First-principles data

BaSnGe2 (space group Cmcm) | DFT-r2SCAN (remark: doubtful: it includes the strain energy of another functional's geometry) | energy relative to the composition-weighted average of BaSn3 and BaGe3 in their P63/mmc forms 27.70 meV atom⁻¹